Task: estimate the r²SCAN+rVV10 result for rhombohedral Ca1 Sc1 Te2 in #166.
Answer: bare intraband plasma frequency ħω_p 3.57 eV, lowest bare plasma energy over all polarisations 2.84 eV, ħω of the lowest plasmon 15.64 eV, solar absorptance at zero transmittance 68 %, daylight transmittance of a 10 nm film 75 % and energy width ΔE of the hyperbolic window 0.24 eV

Task: estimate the r²SCAN result for YMgNiZn in F-43m.
Answer: bare intraband plasma frequency ħω_p 3.59 eV, lowest bare plasma energy over all polarisations 3.53 eV, ħω of the lowest plasmon 12.95 eV, localised surface plasmon Q factor (−ε_1/ε_2) for 633 nm light 0.69, solar absorptance at zero transmittance 37 % and daylight transmittance of a 10 nm film 47 %

Task: estimate the r²SCAN result for tetragonal Ba2 La1 O6 Te1 in #87.
Answer: bare intraband plasma frequency ħω_p 1.92 eV, lowest bare plasma energy over all polarisations 1.86 eV, ħω of the lowest plasmon 0.88 eV, interband absorption edge 3.05 eV, width of the transparency window above the plasmon 2.17 eV and solar absorptance at zero transmittance 84 %

Q: What does r²SCAN give for monoclinic Ba2 Bi1 Ge1 Pd6 in #12?
A: The bare intraband plasma frequency ħω_p is 2.73 eV, the lowest bare plasma energy over all polarisations is 2.09 eV, the ħω of the lowest plasmon is 9.09 eV, the solar absorptance at zero transmittance is 48 %, the daylight transmittance of a 10 nm film is 28 % and the energy width ΔE of the hyperbolic window is 0.00 eV.

Q: What does r²SCAN give for tetragonal Sb3 Sn1 Zr2 in #115?
A: The bare intraband plasma frequency ħω_p is 3.43 eV, the lowest bare plasma energy over all polarisations is 1.89 eV, the ħω of the lowest plasmon is 16.27 eV, the solar absorptance at zero transmittance is 48 %, the daylight transmittance of a 10 nm film is 17 % and the energy width ΔE of the hyperbolic window is 0.00 eV.

Q: What does r²SCAN give for CaTaIr2Al in I-4m2?
A: The bare intraband plasma frequency ħω_p is 3.61 eV, the lowest bare plasma energy over all polarisations is 3.48 eV, the ħω of the lowest plasmon is 15.85 eV, the solar absorptance at zero transmittance is 48 %, the daylight transmittance of a 10 nm film is 31 % and the energy width ΔE of the hyperbolic window is 0.00 eV.

Q: What does r²SCAN give for monoclinic Ba3 Ni2 Zn4 in #12?
A: The bare intraband plasma frequency ħω_p is 3.08 eV, the lowest bare plasma energy over all polarisations is 2.20 eV, the ħω of the lowest plasmon is 9.59 eV, the localised surface plasmon Q factor (−ε_1/ε_2) for 633 nm light is 0.48, the solar absorptance at zero transmittance is 39 % and the daylight transmittance of a 10 nm film is 34 %.

Task: estimate the r²SCAN result for tetragonal Ru2 Sc1 W1 in #123.
Answer: bare intraband plasma frequency ħω_p 4.17 eV, lowest bare plasma energy over all polarisations 2.75 eV, ħω of the lowest plasmon 10.51 eV, solar absorptance at zero transmittance 42 %, daylight transmittance of a 10 nm film 13 % and energy width ΔE of the hyperbolic window 0.00 eV

Q: What does r²SCAN give for orthorhombic Co1 Ge4 Ni1 Y2 in #38?
A: The bare intraband plasma frequency ħω_p is 4.51 eV, the lowest bare plasma energy over all polarisations is 2.74 eV, the ħω of the lowest plasmon is 16.37 eV, the solar absorptance at zero transmittance is 46 %, the daylight transmittance of a 10 nm film is 31 % and the energy width ΔE of the hyperbolic window is 0.00 eV.

Q: What does r²SCAN give for Sc5Rh6Cu in Immm?
A: The bare intraband plasma frequency ħω_p is 4.39 eV, the lowest bare plasma energy over all polarisations is 4.01 eV, the ħω of the lowest plasmon is 10.68 eV, the localised surface plasmon Q factor (−ε_1/ε_2) for 633 nm light is 0.26, the solar absorptance at zero transmittance is 42 % and the daylight transmittance of a 10 nm film is 33 %.

Task: estimate the r²SCAN result for rhombohedral Be1 Cu4 Hf1 in #160.
Answer: bare intraband plasma frequency ħω_p 1.89 eV, ħω of the lowest plasmon 16.49 eV, interband absorption edge 0.49 eV, localised surface plasmon Q factor (−ε_1/ε_2) for 633 nm light 0.47, solar absorptance at zero transmittance 35 % and daylight transmittance of a 10 nm film 16 %

Q: What does r²SCAN give for orthorhombic Ga8 Ho3 Rh3 in #71?
A: The bare intraband plasma frequency ħω_p is 3.18 eV, the lowest bare plasma energy over all polarisations is 2.35 eV, the ħω of the lowest plasmon is 14.40 eV, the solar absorptance at zero transmittance is 44 %, the daylight transmittance of a 10 nm film is 24 % and the energy width ΔE of the hyperbolic window is 0.00 eV.

Task: estimate the r²SCAN result for Y2NiRh in Amm2.
Answer: bare intraband plasma frequency ħω_p 3.96 eV, lowest bare plasma energy over all polarisations 3.30 eV, ħω of the lowest plasmon 9.59 eV, localised surface plasmon Q factor (−ε_1/ε_2) for 633 nm light 0.16, solar absorptance at zero transmittance 42 % and daylight transmittance of a 10 nm film 21 %

Task: estimate the r²SCAN result for trigonal Au6 Pt1 Zn10 in #162.
Answer: bare intraband plasma frequency ħω_p 5.93 eV, lowest bare plasma energy over all polarisations 5.46 eV, localised surface plasmon Q factor (−ε_1/ε_2) for 633 nm light 1.0, solar absorptance at zero transmittance 23 %, daylight transmittance of a 10 nm film 22 % and energy width ΔE of the hyperbolic window 0.00 eV

Q: What does r²SCAN give for VCr5Ge2 in P-4m2?
A: The bare intraband plasma frequency ħω_p is 4.26 eV, the lowest bare plasma energy over all polarisations is 3.70 eV, the ħω of the lowest plasmon is 22.18 eV, the localised surface plasmon Q factor (−ε_1/ε_2) for 633 nm light is 0.03, the solar absorptance at zero transmittance is 36 % and the daylight transmittance of a 10 nm film is 11 %.

Q: What does r²SCAN give for monoclinic As4 Ca1 Sc1 Y2 in #10?
A: The bare intraband plasma frequency ħω_p is 3.04 eV, the lowest bare plasma energy over all polarisations is 2.85 eV, the ħω of the lowest plasmon is 16.13 eV, the solar absorptance at zero transmittance is 62 %, the daylight transmittance of a 10 nm film is 51 % and the energy width ΔE of the hyperbolic window is 0.00 eV.